When a sheet of rhombohedral CdI2 (R-3m, No. 166) (4 layers) is calculated with r2SCAN+D3(BJ), the conduction band minimum below the vacuum level is 3.8 eV. When a neutral tin antisite on the indium site in rhombohedral MnIn2SnO6 (R-3, No. 148) (30-atom cell, from the pure elements) is calculated with HSE06 (remark: not the ground state; doubtful: it includes the strain energy of another functional's geometry), the formation energy E_f is 1.5 eV. When a sheet of monoclinic BaSbSe2F (P2_1/c, No. 14) (2 layers) is calculated with SevenNet-0+D3(BJ) (machine-learned potential), the energy of cleavage is 0.5 J m⁻². When trigonal La3Bi2Se (P-3m1, No. 164) is calculated with r2SCAN, the bulk modulus is 57 GPa.